First-principles data

We ran r2SCAN ΔSCF on r2SCAN+rVV10 geometries on a surface W atom (bonded to 10 W, and to Mo of the adsorbate; level with the adsorbate-free surface's top heavy atom) beside reacted Mo(NtBu)2(NMe2)2 (split into C10H24MoN3 (on W) and C2H6N (on W)) on bare (110)-oriented tungsten surface (coverage 0.67 per nm²) (remark: its lab check passed, but had no case like this; other products may be lower) and found that its core-level W 4f7/2 binding energy (from the Fermi level, calibrated to one measured line) is 31.06 eV, its core-level W 4f7/2 binding-energy shift (relative to the substrate's own line) is -0.33 eV, its initial-state part of the W 4f7/2 shift (relative to the substrate's own line) is -0.28 eV and its final-state (screening) part of the W 4f7/2 shift (relative to the substrate's own line) is -0.05 eV.